Simulation summary

Formula; Symmetry; Functional; Real relative permittivity (n² − k²) at 633 nm; Dielectric loss factor ε″ at 633 nm wavelength
Sr2Ag3Ga; Fmmm; r2SCAN meta-GGA; -12; 9.3
Gd₂PtAl₆Si₄; R3̄m, No. 166; r2SCAN meta-GGA; 7.1; 23
VRu2Rh8; C2/m; r2SCAN meta-GGA; -33; 44
CaCuAl; P6̄2m, No. 189; r2SCAN meta-GGA; -4.6; 14
VCr₂; I4/mmm, No. 139; r2SCAN meta-GGA; 23; 26
Ga₄Al; P4/mmm, No. 123; r2SCAN meta-GGA; -38; 20
Sr3Ir4Zn2; C2/m; r2SCAN meta-GGA; 4.4; 17
Sr2Pd2Sb; C2/c; r2SCAN+rVV10; 1.4; 13
YIr₂CuB; P4/mmm, No. 123; r2SCAN meta-GGA; 12; 20
Sr₃Mn₂GaO₉; P3̄m1, No. 164; r2SCAN+U; 7.0; 1.5
Ba₅Ga₅Si; P6̄m2, No. 187; r2SCAN meta-GGA; 4.8; 20
InTa₂S₄; Imm2, No. 44; r2SCAN meta-GGA; 9.3; 4.8
Ba₂YZn₆; P6/mmm, No. 191; r2SCAN meta-GGA; -11; 10
HfTiMn₂; P4/mmm, No. 123; r2SCAN meta-GGA; 0.47; 11
MgRhZn2; I4/mmm; r2SCAN meta-GGA; -5.2; 13
ScAgIn; P6̄2m, No. 189; r2SCAN meta-GGA; -3.6; 20
Ba₂Pt₆BAs; R3̄m, No. 166; r2SCAN meta-GGA; 2.3; 21
Mg₄TiTa₃N₈; R3̄m, No. 166; r2SCAN meta-GGA; 2.1; 0.52
SrIrGe; P6̄m2, No. 187; r2SCAN meta-GGA; -3.4; 15
Ba₂In₃Bi₂; C2/m, No. 12; r2SCAN+rVV10; 3.2; 16
La₃RuGa₃Ge₂; P6̄2m, No. 189; r2SCAN meta-GGA; 15; 23
NiZn7; Fm-3m; r2SCAN meta-GGA; -17; 22
InCrSeF₂; P4/mmm, No. 123; r2SCAN meta-GGA; -2.2; 1.8
Y₅SiS₄; I4/m, No. 87; r2SCAN meta-GGA; 2.0; 3.3